GaSb in F-43m, in uniaxial strain normal to (110), lateral lattice held by r²SCAN => longitudinal modulus (at small strain) 104 GPa